With r2SCAN with HSE06 band edges, we obtain for Zn on Ag's site in AgZnPS4 (Pna21) (remark: further charges may be stable) a transition level above valence band (+1/-1) of 2.43 eV, a transition level below conduction band (+1/-1) of 0.96 eV, a transition level above valence band (-1/-3) of 3.19 eV and a transition level below conduction band (-1/-3) of 0.20 eV.